{"compound": "tetragonal ThHoSbO2", "space_group": "#123", "method": "r²SCAN", "cell volume per atom [Å³ per atom]": 19.7}